Calculated properties

When delafossite YCuO$_{2}$ (R$\bar{3}$m) (biaxially strained by +1% in the (11$\bar{2}$0) plane) is calculated with r2SCAN, the elastic strain energy is 2.502 meV per atom and the average in-plane normal stress (+ tensile, − compressive) is 2.600 GPa.

When Cd$_{2}$Be$_{2}$S$_{3}$Se (R3m) ([1$\bar{1}$00] axis strained uniaxially by -1%) is calculated with r2SCAN+rVV10, the elastic strain energy is 0.452 meV per atom and the applied uniaxial stress (σ > 0 for tension) is -0.719 GPa.

We ran PBEsol on fluorite calcium difluoride (ε = -2.25% along [111], all other strain components zero) and found that its elastic strain energy is 3.657 meV per atom and its applied uniaxial stress (σ > 0 for tension) is -3.200 GPa.

We ran PET-OMat-S (machine-learned potential) on the potassium silver fluoride KAgF$_{2}$ (P6$_{3}$/mmc) (biaxially strained by -1.5% in the (11$\bar{2}$0) plane) and found that its elastic strain energy is 1.356 meV per atom and its average in-plane normal stress (+ tensile, − compressive) is -0.832 GPa.